Simulation summary

When BaSiAs3 (space group P1) is calculated with r2SCAN+rVV10, the ħω_p is 2.98 eV, the rms Fermi velocity ⟨v_F²⟩^(1/2) is 7.31 ×10⁵ m/s, the product of resistivity and mean free path is 40.4 ×10⁻¹⁶ Ω m², the lowest free-carrier plasma energy is 0.36 eV, the Drude plasma energy (maximum over directions) is 5.13 eV and the resistivity–mean free path product along the best axis is 13.7 ×10⁻¹⁶ Ω m².
We ran r2SCAN+rVV10 on Y(OH)2I (space group P2_1/m) and found that its electron m* at 17° relative to the a–b plane normal is 0.75 mₑ, its b-axis electron effective mass is 2.4 mₑ and its electron effective mass at 17° from the a axis is 3.2 mₑ.